Computed values

Hf (10-11) covered by Y3Ge5 (011); r2SCAN+rVV10; interface separation energy 3.06 J/m2; shortest nearest-neighbour distance across the interface 2.66 Å; work function of Y3Ge5 minus that of Hf 0.420 eV
InGaP2 (100) [zincblende (110)] covered by CuCrO2 (1-102), lattice match 2; r2SCAN+rVV10; interface separation energy 0.713 J/m2; shortest nearest-neighbour distance across the interface 2.28 Å; interface dipole Δ -0.168 eV
LaPt2 (111) covered by Ta2C (0001), lattice match 2; r2SCAN+rVV10; interface separation energy 3.70 J/m2; shortest nearest-neighbour distance across the interface 2.72 Å; work function of Ta2C minus that of LaPt2 1.14 eV
R-3c Fe2O3(01-12) on P63mc ZnO(11-20); r2SCAN+rVV10; interface separation energy 2.17 J/m2; shortest nearest-neighbour distance across the interface 1.95 Å; interface dipole Δ 0.110 eV
orthorhombic SrZrO3 (010) covered by BaHfN2 (001); r2SCAN+rVV10; interface separation energy 2.78 J/m2; shortest nearest-neighbour distance across the interface 2.24 Å; interface dipole Δ -2.49 eV
Pm-3m PaIr3(111) on R-3m PtCoO2(0001); r2SCAN+rVV10; interface separation energy 5.82 J/m2; shortest nearest-neighbour distance across the interface 2.79 Å; work function of PaIr3 minus that of PtCoO2 -0.857 eV
AlAsO4 (01-12) covered by RuAl (110); r2SCAN+rVV10 (remark: this method failed a lab check: work of separation); interface separation energy 1.69 J/m2
Fm-3m MgO(100) on Cmce KO(010); r2SCAN+rVV10; interface separation energy 0.369 J/m2; shortest nearest-neighbour distance across the interface 2.27 Å; interface dipole Δ 1.65 eV
P6322 BaAl2O4(0001) on P63/mmc MoSe2(0001), fit 2; r2SCAN+rVV10; interface separation energy 0.440 J/m2; shortest nearest-neighbour distance across the interface 2.73 Å; interface dipole Δ 0.374 eV
R-3m TlErS2(0001) on P-4m2 AlInP2(100) [zincblende (110)]; r2SCAN+rVV10; interface separation energy 0.366 J/m2; shortest nearest-neighbour distance across the interface 2.77 Å; interface dipole Δ -1.09 eV
Fd-3m YPt2(110) on Fm-3m Cu(110), fit 2; r2SCAN+rVV10; interface separation energy 3.20 J/m2; shortest nearest-neighbour distance across the interface 2.42 Å; work function of YPt2 minus that of Cu -0.0811 eV
YScO3 (110) covered by SrSn2As2 (0001); r2SCAN+rVV10 (remark: this method failed a lab check: work of separation); interface separation energy 0.463 J/m2
P63mc BeO(10-10) on Fm-3m CaTe(100), fit 2; r2SCAN+rVV10; interface separation energy 1.01 J/m2; shortest nearest-neighbour distance across the interface 2.41 Å; interface dipole Δ -0.281 eV
MoB (001) covered by CrB (010); r2SCAN+rVV10; interface separation energy 4.97 J/m2; shortest nearest-neighbour distance across the interface 1.85 Å; work function of CrB minus that of MoB -0.482 eV
Hf2S (0001) covered by tetragonal YSi2 (001); r2SCAN+rVV10; interface separation energy 3.66 J/m2; shortest nearest-neighbour distance across the interface 2.61 Å; work function of YSi2 minus that of Hf2S 0.115 eV
Au(111) on TiN(110) (rock salt structure); r2SCAN+rVV10; work of interfacial separation per unit area 2.32 J/m2; interfacial work of adhesion (bounded above by 2γ of the metal) 2.32 J/m2; Young contact angle θ_Y 26.0 °; interface spacing 2.40 Å
ZnAl2Se4 (100) covered by Ta (110); r2SCAN+rVV10 (remark: this method failed a lab check: work of separation); interface separation energy 1.99 J/m2
Ba4Ta2O9 (0001) covered by Cu (111); r2SCAN+rVV10 (remark: this method failed a lab check: work of separation); interface separation energy 0.295 J/m2
InN (10-10) covered by SrGa2Te4 (010); r2SCAN+rVV10; interface separation energy 0.830 J/m2; shortest nearest-neighbour distance across the interface 2.53 Å; interface dipole Δ -1.03 eV
SnF4 (001) covered by cubic NbN (100); r2SCAN+rVV10 (remark: this method failed a lab check: work of separation); interface separation energy 1.95 J/m2
BaZrO3 (100) covered by Ba3As2O8 (0001); r2SCAN+rVV10; interface separation energy 0.874 J/m2; shortest nearest-neighbour distance across the interface 2.23 Å; interface dipole Δ -1.85 eV
CuGaTe2 (103) covered by Ti2AlN (0001); r2SCAN+rVV10 (remark: this method failed a lab check: work of separation); interface separation energy 2.95 J/m2
ScAl3 (100) covered by In (101), lattice match 3; r2SCAN+rVV10; interface separation energy 1.60 J/m2; shortest nearest-neighbour distance across the interface 2.90 Å; work function of In minus that of ScAl3 0.151 eV
GdNbO4 (22-1) covered by Rh2P (111); r2SCAN+rVV10 (remark: this method failed a lab check: work of separation); interface separation energy 1.10 J/m2